Computed values

compound	symmetry	functional	result
AgRh3	#221	PBEsol	mass per unit volume 12.06 g cm⁻³; mean nearest-neighbour distance 2.727 Å; a-axis lattice constant 3.857 Å; mean bond length at the Rh site for 12-fold coordination 2.727 Å; mean bond length at the Ag site for 12-fold coordination 2.727 Å
V2AsP	#38	PBEsol	mass per unit volume 6.217 g cm⁻³; mean nearest-neighbour distance 2.397 Å; a-axis lattice constant 6.373 Å; b-axis length 9.489 Å; c-axis length 5.506 Å; mean bond length at the P site for 6-fold coordination 2.394 Å
GdTh2Fe9	#160	PBEsol	mass per unit volume 10.49 g cm⁻³; mean nearest-neighbour distance 2.572 Å; a-axis lattice constant 5.027 Å; c-axis length 24.39 Å; mean bond length at the Th site for 16-fold coordination 3.060 Å; mean bond length at the Gd site for 16-fold coordination 3.020 Å
Ge3ZnO4	#65	PBE	mass per unit volume 5.718 g cm⁻³; mean nearest-neighbour distance 2.276 Å; a-axis lattice constant 6.610 Å; b-axis length 9.310 Å; c-axis length 3.278 Å; mean bond length at the Ge site for 6-fold coordination 2.362 Å
Ni8Ag2Cu2Sn3Sb	#139	PBEsol	mass per unit volume 9.934 g cm⁻³; mean nearest-neighbour distance 2.555 Å; a-axis lattice constant 5.900 Å; c-axis length 12.39 Å; mean bond length at the Sn site for 8-fold coordination 2.629 Å; mean bond length at the Sb site for 8-fold coordination 2.513 Å
Mg4SeSTe2	Pm	PBEsol	mass per unit volume 3.389 g cm⁻³; mean nearest-neighbour distance 2.568 Å; a-axis lattice constant 6.943 Å; b-axis length 4.317 Å; c-axis length 7.576 Å; lattice angle β of the conventional cell 90.07 °
Lu2InSbO6	R3	PBEsol	mass per unit volume 8.280 g cm⁻³; mean nearest-neighbour distance 2.174 Å; a-axis lattice constant 5.693 Å; c-axis length 14.63 Å; mean bond length at the Sb site for 3-fold coordination 2.281 Å; mean bond length at the In site for 3-fold coordination 2.176 Å
BiSbSe3	#160	PBE+D3(BJ)	mass per unit volume 6.924 g cm⁻³; mean nearest-neighbour distance 2.865 Å; a-axis lattice constant 4.086 Å; c-axis length 28.25 Å; mean bond length at the Se site for 3-fold coordination 2.886 Å
TiGeSi2N4O2	#1	PBEsol	mass per unit volume 3.254 g cm⁻³; mean nearest-neighbour distance 1.704 Å; a-axis lattice constant 5.058 Å; b-axis length 5.475 Å; c-axis length 5.492 Å; mean bond length at the Ge site for 4-fold coordination 1.820 Å
HfNbMo2Co4Si4	#6	PBE	mass per unit volume 8.491 g cm⁻³; mean nearest-neighbour distance 2.387 Å; a-axis lattice constant 6.205 Å; b-axis length 3.632 Å; c-axis length 7.041 Å; lattice angle β of the conventional cell 90.37 °
InGaAsP	#24	PBEsol	mass per unit volume 5.036 g cm⁻³; mean nearest-neighbour distance 2.444 Å; a-axis lattice constant 5.748 Å; b-axis length 5.752 Å; c-axis length 11.59 Å; mean bond length at the P site for 4-fold coordination 2.458 Å
Ti4Al3Si5	Cm	PBEsol	mass per unit volume 3.922 g cm⁻³; mean nearest-neighbour distance 2.558 Å; a-axis lattice constant 7.224 Å; b-axis length 7.333 Å; c-axis length 6.843 Å; lattice angle β of the conventional cell 105.3 °